At the r²SCAN+D3(BJ) level, Hf2TiSnSe8 (C2/m) (remark: doubtful: the cell and its end members may not have kept one structure) shows an energy of mixing from HfSnSe4 and HfTiSe4 in the P-3m1 structure of 25.25 meV/atom.